Compound; Space group; Theory; Atomic volume [Å³/atom]
Cu₆In; Fm3̄m, No. 225; r2SCAN; 14.2
Au₂GeS₄Zn; I4̄, No. 82; r2SCAN; 23.5
B₂Cr₅; I4/mcm, No. 140; r2SCAN; 10.1
GeMnTi₆; P4̄m2, No. 115; r2SCAN; 16.2